Relaxed structures from a DFT study of Al(CH3)2Cl adsorbed on Al/Ir-terminated IrAl(110) precovered with 3.9 Al per nm²

They can include metastable forms and reference structures, such as a clean host or a free molecule. Learned potentials proposed many of the starting structures, and made any amorphous part.

A slab (Al37C2ClH6Ir32), relaxed in rev-vdW-DF2 with the first 32 atoms held:
78
Lattice="10.4141 0 0 -3.4714 9.8185 0 0 0 25" pbc="T T F"
Ir 0.868 1.227 6
Al 3.471 1.227 6
Ir 6.075 1.227 6
Al 8.678 1.227 6
Al 0 3.682 6
Ir 2.603 3.682 6
Al 5.207 3.682 6
Ir 7.81 3.682 6
Ir -0.868 6.136 6
Al 1.736 6.136 6
Ir 4.339 6.136 6
Al 6.943 6.136 6
Al -1.736 8.591 6
Ir 0.868 8.591 6
Al 3.471 8.591 6
Ir 6.075 8.591 6
Al 0 0 8.126
Ir 2.603 0 8.126
Al 5.207 0 8.126
Ir 7.81 0 8.126
Ir -0.868 2.455 8.126
Al 1.736 2.455 8.126
Ir 4.339 2.455 8.126
Al 6.943 2.455 8.126
Al -1.736 4.909 8.126
Ir 0.868 4.909 8.126
Al 3.471 4.909 8.126
Ir 6.075 4.909 8.126
Ir -2.603 7.364 8.126
Al 0 7.364 8.126
Ir 2.603 7.364 8.126
Al 5.207 7.364 8.126
Ir 0.885 1.237 10.213
Ir 6.058 1.224 10.23
Al -0.009 3.673 10.246
Ir 2.597 3.67 10.23
Ir 7.803 3.7 10.226
Ir -0.87 6.122 10.23
Ir 4.348 6.148 10.232
Al 6.946 6.138 10.249
Ir 0.881 8.599 10.234
Ir 6.069 8.573 10.216
Al 3.47 1.222 10.251
Al 8.673 1.23 10.286
Al 5.209 3.68 10.281
Al 1.735 6.139 10.278
Al -1.73 8.588 10.278
Al 3.479 8.604 10.258
Al -0.001 0.003 12.295
Al 3.47 4.908 12.31
Ir 7.82 0.005 12.38
Ir 4.324 2.435 12.375
Al 6.97 2.439 12.37
Ir -0.861 2.46 12.352
Ir 0.855 4.883 12.364
Ir 6.086 4.928 12.377
Ir -2.601 7.355 12.368
Al -0.005 7.366 12.354
Ir 2.623 7.382 12.374
Ir -0.862 9.817 12.376
Al 5.22 0.004 12.586
Al 1.713 2.424 12.597
Al 8.679 4.899 12.584
Al 5.231 7.399 12.6
Al 5.166 3.704 14.249
Al 1.764 6.101 14.253
Al -1.818 8.638 14.257
Al 8.852 1.128 14.353
H 1.767 2.399 15.766
Cl -2.231 8.845 16.411
H 0.676 3.491 16.639
Al -0.297 1.104 16.674
C 1.123 2.482 16.658
H 1.768 2.41 17.549
H 5.21 9.389 18.198
C 9.237 0.51 18.33
H 8.513 1.27 18.67
H 9.964 0.363 19.145

A slab (Al37C2ClH6Ir32), relaxed in rev-vdW-DF2 with the first 32 atoms held:
78
Lattice="10.4141 0 0 -3.4714 9.8185 0 0 0 25" pbc="T T F"
Ir 0.868 1.227 6
Al 3.471 1.227 6
Ir 6.075 1.227 6
Al 8.678 1.227 6
Al 0 3.682 6
Ir 2.603 3.682 6
Al 5.207 3.682 6
Ir 7.81 3.682 6
Ir -0.868 6.136 6
Al 1.736 6.136 6
Ir 4.339 6.136 6
Al 6.943 6.136 6
Al -1.736 8.591 6
Ir 0.868 8.591 6
Al 3.471 8.591 6
Ir 6.075 8.591 6
Al 0 0 8.126
Ir 2.603 0 8.126
Al 5.207 0 8.126
Ir 7.81 0 8.126
Ir -0.868 2.455 8.126
Al 1.736 2.455 8.126
Ir 4.339 2.455 8.126
Al 6.943 2.455 8.126
Al -1.736 4.909 8.126
Ir 0.868 4.909 8.126
Al 3.471 4.909 8.126
Ir 6.075 4.909 8.126
Ir -2.603 7.364 8.126
Al 0 7.364 8.126
Ir 2.603 7.364 8.126
Al 5.207 7.364 8.126
Ir 0.871 1.246 10.213
Al 3.466 1.216 10.247
Ir 6.062 1.22 10.231
Ir 2.595 3.672 10.23
Ir 7.813 3.697 10.234
Ir -0.865 6.12 10.23
Ir 4.347 6.148 10.232
Ir 0.887 8.59 10.226
Al 3.472 8.595 10.25
Ir 6.06 8.579 10.216
Al 8.674 1.231 10.278
Al -0.005 3.679 10.25
Al 5.209 3.682 10.278
Al 1.734 6.138 10.281
Al 6.952 6.147 10.258
Al -1.731 8.587 10.285
Al 0.003 0 12.295
Al 3.471 4.907 12.31
Ir 2.606 0.007 12.353
Ir 7.802 0 12.369
Ir 4.319 2.433 12.364
Al 6.946 2.451 12.354
Ir 9.543 2.46 12.374
Ir 0.855 4.888 12.375
Ir 6.085 4.933 12.373
Ir -2.602 7.373 12.377
Al -0.024 7.384 12.37
Ir 2.618 7.381 12.377
Al 1.714 2.422 12.598
Al -1.736 4.922 12.586
Al 5.233 7.398 12.599
Al 1.726 9.816 12.584
Al 1.771 6.106 14.25
Al 8.752 1.168 14.257
Al 5.165 3.697 14.253
Al -1.889 8.717 14.351
H 1.753 2.409 15.851
Cl 9.091 0.869 16.412
Al 1.125 0.034 16.693
C 1.996 1.808 16.744
H 3.094 1.694 16.766
H 1.697 2.384 17.634
H 7.008 7.966 18.122
C -2.684 8.776 18.305
H -1.75 8.305 18.653
H -3.069 9.393 19.133

A slab (Al37C2ClH6Ir32), relaxed in rev-vdW-DF2 with the first 32 atoms held:
78
Lattice="10.4141 0 0 -3.4714 9.8185 0 0 0 25" pbc="T T F"
Ir 0.868 1.227 6
Al 3.471 1.227 6
Ir 6.075 1.227 6
Al 8.678 1.227 6
Al 0 3.682 6
Ir 2.603 3.682 6
Al 5.207 3.682 6
Ir 7.81 3.682 6
Ir -0.868 6.136 6
Al 1.736 6.136 6
Ir 4.339 6.136 6
Al 6.943 6.136 6
Al -1.736 8.591 6
Ir 0.868 8.591 6
Al 3.471 8.591 6
Ir 6.075 8.591 6
Al 0 0 8.126
Ir 2.603 0 8.126
Al 5.207 0 8.126
Ir 7.81 0 8.126
Ir -0.868 2.455 8.126
Al 1.736 2.455 8.126
Ir 4.339 2.455 8.126
Al 6.943 2.455 8.126
Al -1.736 4.909 8.126
Ir 0.868 4.909 8.126
Al 3.471 4.909 8.126
Ir 6.075 4.909 8.126
Ir -2.603 7.364 8.126
Al 0 7.364 8.126
Ir 2.603 7.364 8.126
Al 5.207 7.364 8.126
Ir 0.86 1.245 10.226
Al 3.462 1.218 10.246
Ir 6.068 1.215 10.23
Al 0.003 3.683 10.249
Ir 2.601 3.668 10.23
Ir 7.819 3.693 10.232
Ir -0.874 6.119 10.216
Ir 4.353 6.144 10.234
Ir 0.885 8.601 10.213
Ir 6.058 8.588 10.23
Al 8.68 1.226 10.281
Al 5.206 3.684 10.278
Al 1.741 6.133 10.278
Al 6.95 6.15 10.258
Al -1.741 8.594 10.286
Al 3.47 8.586 10.251
Al 6.941 2.453 12.31
Al -0.001 7.367 12.295
Ir 2.611 0.005 12.352
Ir 4.326 2.428 12.364
Ir -0.856 2.473 12.377
Ir 0.87 4.9 12.367
Al 3.467 4.911 12.354
Ir 6.094 4.927 12.374
Ir -2.594 7.369 12.379
Ir 2.609 7.362 12.376
Al -3.444 9.803 12.37
Ir 4.324 9.799 12.375
Al 1.736 2.444 12.584
Al -1.712 4.945 12.599
Al 5.22 7.368 12.586
Al 1.713 9.788 12.597
Al 8.637 1.249 14.249
Al 5.236 3.647 14.253
Al 1.654 6.182 14.257
Al -1.561 8.491 14.352
H 1.769 9.753 15.773
Cl 1.245 6.385 16.412
H 4.151 1.027 16.648
C 4.596 0.017 16.665
Al -0.297 8.46 16.674
H 1.768 9.761 17.556
H -1.742 6.923 18.187
C -1.182 7.86 18.327
H -1.902 8.622 18.67
H -0.457 7.704 19.142

A slab (Al37C2ClH6Ir32), relaxed in rev-vdW-DF2 with the first 32 atoms held:
78
Lattice="10.4141 0 0 -3.4714 9.8185 0 0 0 25" pbc="T T F"
Ir 0.868 1.227 6
Al 3.471 1.227 6
Ir 6.075 1.227 6
Al 8.678 1.227 6
Al 0 3.682 6
Ir 2.603 3.682 6
Al 5.207 3.682 6
Ir 7.81 3.682 6
Ir -0.868 6.136 6
Al 1.736 6.136 6
Ir 4.339 6.136 6
Al 6.943 6.136 6
Al -1.736 8.591 6
Ir 0.868 8.591 6
Al 3.471 8.591 6
Ir 6.075 8.591 6
Al 0 0 8.126
Ir 2.603 0 8.126
Al 5.207 0 8.126
Ir 7.81 0 8.126
Ir -0.868 2.455 8.126
Al 1.736 2.455 8.126
Ir 4.339 2.455 8.126
Al 6.943 2.455 8.126
Al -1.736 4.909 8.126
Ir 0.868 4.909 8.126
Al 3.471 4.909 8.126
Ir 6.075 4.909 8.126
Ir -2.603 7.364 8.126
Al 0 7.364 8.126
Ir 2.603 7.364 8.126
Al 5.207 7.364 8.126
Ir 0.877 1.237 10.23
Ir 6.072 1.212 10.234
Al 0.005 3.693 10.246
Ir 2.6 3.663 10.213
Ir 7.823 3.689 10.231
Ir -0.888 6.138 10.226
Ir 4.354 6.148 10.216
Al 6.942 6.133 10.25
Ir 0.865 8.608 10.23
Ir 6.067 8.579 10.232
Al 3.476 1.23 10.251
Al 8.676 1.227 10.278
Al 5.212 3.678 10.278
Al 1.731 6.141 10.285
Al -1.734 8.59 10.281
Al 3.461 8.58 10.258
Al 0.001 0.002 12.31
Al 3.468 4.909 12.295
Ir 2.617 0.021 12.375
Ir 4.343 2.45 12.375
Ir -0.847 2.476 12.364
Al 6.939 2.458 12.354
Ir 0.865 4.901 12.352
Ir 6.084 4.91 12.368
Al 0.024 7.344 12.37
Ir 7.797 7.347 12.377
Ir 2.601 7.354 12.379
Ir 4.329 9.794 12.374
Al 1.757 2.487 12.597
Al -1.726 4.912 12.584
Al 5.181 7.33 12.6
Al 1.736 9.805 12.586
Al -1.77 8.623 14.249
Al 8.721 1.212 14.253
Al 5.135 3.743 14.257
Al 1.888 6.006 14.352
H 1.779 2.454 15.79
Cl 4.801 4.056 16.412
C 1.5 3.041 16.682
H 0.4 3.131 16.677
Al 2.336 4.833 16.678
H 1.79 2.461 17.574
H 3.323 6.709 18.175
C 2.619 5.876 18.323
H 1.666 6.313 18.665
H 3.005 5.247 19.141

A slab (Al37C2ClH6Ir32), relaxed in rev-vdW-DF2 with the first 32 atoms held:
78
Lattice="10.4141 0 0 -3.4714 9.8185 0 0 0 25" pbc="T T F"
Ir 0.868 1.227 6
Al 3.471 1.227 6
Ir 6.075 1.227 6
Al 8.678 1.227 6
Al 0 3.682 6
Ir 2.603 3.682 6
Al 5.207 3.682 6
Ir 7.81 3.682 6
Ir -0.868 6.136 6
Al 1.736 6.136 6
Ir 4.339 6.136 6
Al 6.943 6.136 6
Al -1.736 8.591 6
Ir 0.868 8.591 6
Al 3.471 8.591 6
Ir 6.075 8.591 6
Al 0 0 8.126
Ir 2.603 0 8.126
Al 5.207 0 8.126
Ir 7.81 0 8.126
Ir -0.868 2.455 8.126
Al 1.736 2.455 8.126
Ir 4.339 2.455 8.126
Al 6.943 2.455 8.126
Al -1.736 4.909 8.126
Ir 0.868 4.909 8.126
Al 3.471 4.909 8.126
Ir 6.075 4.909 8.126
Ir -2.603 7.364 8.126
Al 0 7.364 8.126
Ir 2.603 7.364 8.126
Al 5.207 7.364 8.126
Ir 0.881 1.235 10.234
Ir 6.069 1.209 10.216
Ir 2.587 3.679 10.23
Ir 7.827 3.691 10.213
Ir -0.874 6.125 10.23
Al 6.934 6.128 10.246
Ir 4.332 6.155 10.226
Ir 0.876 8.602 10.232
Al 3.475 8.593 10.249
Ir 6.072 8.577 10.23
Al 3.479 1.24 10.258
Al 8.684 1.224 10.278
Al -0.001 3.676 10.251
Al 5.202 3.684 10.286
Al 1.737 6.135 10.281
Al -1.736 8.593 10.278
Al 6.942 2.458 12.295
Al -0.002 7.362 12.31
Ir 2.623 0.018 12.374
Al 10.409 0.002 12.354
Ir -0.862 2.453 12.376
Ir 4.348 2.46 12.379
Ir 0.852 4.89 12.375
Al 3.498 4.894 12.37
Ir 6.082 4.915 12.352
Ir 7.797 7.338 12.364
Ir 2.615 7.383 12.377
Ir 4.342 9.809 12.368
Al 5.231 0.036 12.599
Al 1.748 2.458 12.586
Al 8.655 4.879 12.597
Al 5.208 7.354 12.584
Al 1.695 6.158 14.249
Al 8.596 1.275 14.257
Al -1.707 8.556 14.253
Al 5.38 3.583 14.352
H -1.711 4.857 15.776
Cl 8.185 1.485 16.412
H 7.605 5.948 16.642
Al 6.64 3.557 16.676
C 8.055 4.94 16.665
H -1.718 4.872 17.559
H 5.199 2.019 18.191
C 5.757 2.957 18.329
H 5.035 3.718 18.671
H 6.483 2.804 19.144

A slab (Al36Ir32), relaxed in rev-vdW-DF2 with the first 32 atoms held:
68
Lattice="10.4141 0 0 -3.4714 9.8185 0 0 0 25" pbc="T T F"
Ir 0.868 1.227 6
Al 3.471 1.227 6
Ir 6.075 1.227 6
Al 8.678 1.227 6
Al 0 3.682 6
Ir 2.603 3.682 6
Al 5.207 3.682 6
Ir 7.81 3.682 6
Ir -0.868 6.136 6
Al 1.736 6.136 6
Ir 4.339 6.136 6
Al 6.943 6.136 6
Al -1.736 8.591 6
Ir 0.868 8.591 6
Al 3.471 8.591 6
Ir 6.075 8.591 6
Al 0 0 8.126
Ir 2.603 0 8.126
Al 5.207 0 8.126
Ir 7.81 0 8.126
Ir -0.868 2.455 8.126
Al 1.736 2.455 8.126
Ir 4.339 2.455 8.126
Al 6.943 2.455 8.126
Al -1.736 4.909 8.126
Ir 0.868 4.909 8.126
Al 3.471 4.909 8.126
Ir 6.075 4.909 8.126
Ir -2.603 7.364 8.126
Al 0 7.364 8.126
Ir 2.603 7.364 8.126
Al 5.207 7.364 8.126
Ir 0.877 1.24 10.232
Al 3.471 1.227 10.244
Ir 6.066 1.215 10.231
Al 0 3.682 10.244
Ir 2.595 3.67 10.232
Ir 7.819 3.694 10.231
Ir -0.877 6.124 10.231
Ir 4.348 6.149 10.232
Al 6.943 6.136 10.244
Ir 0.877 8.604 10.231
Al 3.471 8.591 10.244
Ir 6.066 8.579 10.232
Al 8.678 1.227 10.276
Al 5.207 3.682 10.276
Al 1.736 6.137 10.276
Al -1.736 8.591 10.276
Al 0 0 12.324
Al 6.943 2.454 12.322
Al 3.472 4.909 12.324
Al 0 7.364 12.322
Ir 2.616 0.017 12.37
Ir 4.327 2.437 12.371
Ir -0.855 2.472 12.371
Ir 0.856 4.892 12.371
Ir 6.087 4.926 12.37
Ir 7.798 7.346 12.371
Ir 2.616 7.381 12.371
Ir 4.327 9.801 12.371
Al 5.207 0 12.584
Al 1.736 2.454 12.582
Al -1.735 4.909 12.584
Al 5.207 7.364 12.582
Al 8.676 1.228 14.269
Al 5.211 3.68 14.268
Al 1.733 6.139 14.268
Al -1.734 8.591 14.268
